Q: What does DFT-r2SCAN give for Ti2GaN in P63/mmc?
A: The formation enthalpy is -1.33 eV atom⁻¹.